Computed values

α-aluminum(III) oxide, (F_O + Zr_Al) complex, charge +1, spin 1/2, about C1 symmetry, nucleus: Al with 5 O at 1.76 to 2.00 Å, 2.9 Å from the atom with the most spin by DD-PBE0 on HSE06 geometries → quadrupole coupling constant C_Q(²⁷Al) 5.48 MHz, integrated spin magnetization in the atom's Voronoi volume 0.033 electrons